With DFT (LDA), we obtain for cubic GaAs (-1% equibiaxial strain in (001)) an E_strained − E_unstrained of 1.761 meV/atom and a mean biaxial stress (tension positive) of -1.277 GPa.
Calculations on ordered Mg0.25Zn0.75O (P3m1) (+0.5% equibiaxial strain in (11-20)) with rigid-ion Morse (force field) yield an E_strained − E_unstrained of 0.269 meV/atom and a mean biaxial stress (tension positive) of 0.750 GPa.